compound, space group, system, method, remark, result
tetragonal Ti3FeIr2, P4/mmm, "(101) surface plane, 14.0 Å slab", LDA, doubtful: it includes the strain energy of another functional's geometry, surface energy per unit area 2.91 J/m^2
rhombohedral YZnAsO, R-3m, "(11-20) surface plane, 3.9 Å slab", r2SCAN+D3(BJ)-ATM, -, CBM depth below vacuum 2.94 eV
tetragonal Ag2Cu3, P4/nmm, "(101) surface plane, 11.3 Å slab", GAM, -, electronic DOS in a window of about ±0.2 eV centered on the Fermi energy 0.256 states/eV per atom
monoclinic V10Co, C2/m, -, HSE06, -, calculated energy band gap 0.00 eV
monoclinic MnBiS2Br, C2/m, "(100) surface plane, 6.2 Å slab", HSE06, not the ground state, valence band maximum below the vacuum level 4.98 eV
ilmenite-type zinc metasilicate, R-3, "chromium-on-silicon substitution, 1 out of 8", HSE06, doubtful, calculated largest gap near EF 2.338 eV
trigonal Zr3NbGa2C2, P3m1, -, PBEsol, -, c33 240.7 GPa; c44 105.2 GPa; isotropic Poisson ratio (VRH) 0.234; polycrystalline P-wave velocity 6.311 km/s; vt (polycrystal) 3.721 km/s; Debye temperature ΘD from the average sound velocity 488.1 K
A15 Mo3Ge, Pm-3n, "niobium-on-molybdenum substitution, 1 out of 24", PBEsol, -, substitutional energy -0.51 eV
monoclinic SrV2MoO8, C2/m, -, r²SCAN, -, largest local magnetic moment (spin contribution) 1.395 μB
rhombohedral WCo, R-3m, "(11-20) surface plane, 8.0 Å slab", optB88-vdW, -, electron work function 3.89 eV
Sr3In4Ga2, C2/m, "(010) surface, 7.3 Å film", HSE06, doubtful: it includes the strain energy of another functional's geometry, surface energy per unit area 0.71 J/m^2
tetragonal TiVAs, P4/nmm, -, r²SCAN, -, electronic DOS in a window of about ±0.2 eV centered on the Fermi energy 0.744 states/eV per atom
hexagonal ScAuAl, P-62c, "palladium-on-gold substitution (next to 6 Al and 3 Sc), 1 out of 12", PBEsol, "doubtful: the cells may differ in a second way, such as a distortion that only some of them made, so their differences needn't come from the stated change", electronic DOS in a window of about ±0.4 eV centered on the Fermi energy 0.381 states/eV per atom
GaAlSe3, -, "neutral gallium vacancy in a sheet, supercell of 30 atoms", GAM, doubtful, CBM depth below vacuum 5.17 eV
tetragonal BeCdSi2P4, I-4, -, PET-OMat-S+D3(BJ) (machine-learned potential), -, formation energy from the elements -0.25 eV atom⁻¹
monoclinic CuGe2P3, Cc, "boron-on-germanium substitution (site 1 of 2), 1 out of 12", r²SCAN, -, unit cell dimension a 6.492 Å; b lattice parameter 11.22 Å; unit cell dimension c 6.485 Å; average distance from the dopant site to its 4 nearest neighbors 2.044 Å; ΔV/V (per-atom volumes) -2.958 %
rhombohedral Ag2PbMnCl6, R-3, -, HSE06, -, cell volume per atom 26.7 Å³/atom
tetragonal La2Ga2Sn, P4/mbm, "neutral tin vacancy, supercell of 30 atoms", r²SCAN, -, average nearest-neighbor outward relaxation at the defect site -0.049 Å; max. displacement of host atoms 0.098 Å
hexagonal Ti4BiN2S, P-6m2, "(11-20) surface plane, 4.8 Å slab", PBEsol, -, electronic DOS in a window of about ±0.2 eV centered on the Fermi energy 0.796 states/eV per atom
HfTi3C2, P-3m1, -, PBEsol, -, unit cell dimension a 6.173 Å; unit cell dimension c 5.005 Å
rhombohedral RbYIn2Cl6, R3, "neutral hydrogen interstitial, supercell of 30 atoms", AM05, -, net spin magnetization integrated over the cell 1 μB; largest local magnetic moment (spin contribution) 0.366 μB
monoclinic barium indium oxide (Ba2In2O5), C2/m, -, SCAN+rVV10, -, me* 0.32 m_e
monoclinic Ga8Al2N4As5P, Pm, -, PBEsol, -, formation energy from the elements -0.19 eV atom⁻¹
orthorhombic Cu2MnZrS4, Fmm2, "iron-on-manganese substitution, 1 out of 4", PBEsol, -, net spin magnetization integrated over the cell 1 μB; largest local magnetic moment (spin contribution) 3.885 μB
rhombohedral tetraaluminium tricarbide, R-3m, "copper-on-aluminum substitution (site 2 of 2), 1 out of 16", GAM, "doubtful: the moment doesn't fit the electron count, so bands are partly filled on this k-mesh", net spin magnetization integrated over the cell 0.583 μB; largest local magnetic moment (spin contribution) 0.108 μB
delafossite copper indium oxide, -, "sodium-on-copper substitution, 1 out of 13", r2SCAN+D3(BJ)-ATM, -, substitutional energy -1.52 eV
rhombohedral Y3TiO6, R3, -, HSEsol, -, cell volume per atom 13.0 Å³/atom
kesterite-type copper zinc tin selenide, -, "zirconium-on-tin substitution, 1 out of 5", PBEsol, -, substitutional energy -1.77 eV
tetragonal TiAl2, I41/amd, "manganese-on-aluminum substitution (next to 6 Al and 6 Ti), 12.5% Mn-doped", PBEsol+DMFT, -, maximum long-time d-shell magnetic moment in the paramagnetic phase 2.018 μB; largest instantaneous d-shell moment m_inst 2.706 μB
Zr3IrGa5, P31m, "Sn substituting for Ga (12-fold site), 1 in 15", HSE06, -, substitutional energy 1.02 eV
tetragonal La2Pd3RuGe4, P-4m2, "neutral antisite ruthenium on the palladium sublattice (5-fold site), supercell of 30 atoms", r²SCAN, -, average nearest-neighbor outward relaxation at the defect site -0.045 Å; max. displacement of host atoms 0.090 Å
monoclinic ZrSnS2Se2, Cc, "neutral sulfur vacancy (3-fold site), 24-atom supercell, referenced to the pure elements", PBEsol, -, E_form 1.35 eV